With MACE-MPA-0 (machine-learned potential), we obtain for KFe2BiAs in I4mm (+2.25% biaxial strain in the (100) plane, other dimensions held) a strain energy of 4.207 meV atom⁻¹ and a mean in-plane stress (negative in compression) of 1.310 GPa.
With SevenNet-0 (machine-learned potential), we obtain for MnSiO₄ in Cmmm (-0.5% biaxial strain parallel to (001)) a strain energy of 0.548 meV atom⁻¹ and a mean in-plane stress (negative in compression) of -2.010 GPa.